Simulation summary

* H/Si(100)-(2×1) at 1 ML, one H on every dimer atom, with 6.8 per nm² of the H exchanged for F, one impact of a neutral 25 eV Ar atom, at normal incidence onto a 0 K slab, aimed 0.1 Å from the highest Si, flight line 0.59 Å from F (height 1.5 Å above the top) and 0.10 Å from Si (at the top): r2SCAN molecular dynamics (remark: one trajectory, not a mean) largest depth attained by Ar along the inward normal from the uppermost host atom (negative above it) -0.94 angstrom, closest approach d<sub>min</sub> of the incident particle to any F atom 1.59 angstrom, closest approach d<sub>min</sub> of the incident particle to any Si atom 2.21 angstrom, maximum recoil energy of any Si target atom 7.10 eV, maximum recoil energy of any F target atom 14.47 eV
* β-Si<sub>3</sub>N<sub>4</sub>(0001) with 6.0 NH<sub>2</sub>/nm² and 6.0 NH/nm² after substituting Cl for 4.0 NH<sub>2</sub>/nm², one impact of a neutral 25 eV Ar atom, incident along the normal, aimed at a point 0.1 Å from the highest Si atom, on a line that passes 0.53 Å from H 0.8 Å above the top and 0.93 Å from N at the top, slab at 0 K: r2SCAN molecular dynamics (remark: one trajectory, not a mean) largest depth attained by Ar along the inward normal from the uppermost host atom (negative above it) 0.15 angstrom, closest approach d<sub>min</sub> of the incident particle to any Cl atom 2.56 angstrom, closest approach d<sub>min</sub> of the incident particle to any H atom 1.49 angstrom, closest approach d<sub>min</sub> of the incident particle to any N atom 1.92 angstrom, closest approach d<sub>min</sub> of the incident particle to any Si atom 1.91 angstrom
* amorphous SiO<sub>2</sub> with surface densities of 2.1 OSi(CH3)3 per nm² and 2.1 OH per nm², one impact of a neutral 50 eV Ar atom, at normal incidence onto a 0 K slab, aimed 0.1 Å from the highest Si, flight line 1.55 Å from H (height 1.8 Å above the top) and 1.67 Å from H (height 1.9 Å above the top): r2SCAN molecular dynamics (remark: one trajectory, not a mean; a learned potential made the glass) largest depth attained by Ar along the inward normal from the uppermost host atom (negative above it) -1.03 angstrom, closest approach d<sub>min</sub> of the incident particle to any C atom 1.96 angstrom, closest approach d<sub>min</sub> of the incident particle to any H atom 1.84 angstrom, closest approach d<sub>min</sub> of the incident particle to any O atom 2.79 angstrom, closest approach d<sub>min</sub> of the incident particle to any Si atom 1.37 angstrom